Zr6N5 (#12), C incorporated on the N sublattice (C_N) (site 1 of 3), on 1 of 15 sublattice sites
functional: r²SCAN+D3(BJ)-ATM
mean density of states in a window of roughly ±0.4 eV centred on E_F: 0.336 states/eV per atom